First-principles data

| Crystal | Symmetry | System | Theory | Result |
|---|---|---|---|---|
| Rb4K4Se3S | Pm | - | HSE06 | E<sub>form</sub> -1.16 eV atom⁻¹ |
| Rb2MoCl4Br2 | I4/mmm | on the lattice of Cs2MoCl4Br2 | r2SCAN | net magnetic moment μ 0.22 μ_B/atom |